DFT results

magnesium oxide (#225), Sc_Mg–Hᵢ pair, charge +1, spin 1/2, about C3v symmetry, nucleus: Sc with 1 H at 1.93 Å and 6 O at 2.11 to 2.13 Å, part of the defect, 1.93 Å from the atom with the most spin; DFT-HSE06 (remark: transition-metal guests' couplings missed their lab check; this charge is never the stable one); ⁴⁵Sc isotropic hfc constant: -11.1 MHz; ⁴⁵Sc dipolar hyperfine coupling constant T (A∥ = a_iso + 2T): 7.63 MHz
hafnium oxide (#29), Sc_Hf–Ti_Hf pair, charge 0, spin 1/2, about C1 symmetry, nucleus: Sc with 7 O at 2.05 to 2.38 Å, part of the defect, 2.38 Å from the atom with the most spin; PBEsol on HSE06 geometries (remark: transition-metal guests' couplings missed their lab check; a lower, rearranged state exists; the electron may be partly the host's own); ⁴⁵Sc isotropic hfc constant: -5.00 MHz; ⁴⁵Sc dipolar hyperfine coupling constant T (A∥ = a_iso + 2T): 0.83 MHz
HfZrO4 (Pc), N on O's site next to Sc on Hf's site, polar orthorhombic phase, Hf and Zr in alternate (001) planes, charge +1, spin 1/2, on the O site with 2 Hf and 1 Zr at a mean 2.11 Å, about C1 symmetry, nucleus: Sc with 6 O at 2.00 to 2.27 Å and 1 N at 2.08 Å, part of the defect, 2.08 Å from the atom with the most spin; r²SCAN on HSE06 geometries (remark: transition-metal guests' couplings missed their lab check); ⁴⁵Sc isotropic hfc constant: -11.1 MHz; ⁴⁵Sc dipolar hyperfine coupling constant T (A∥ = a_iso + 2T): 3.42 MHz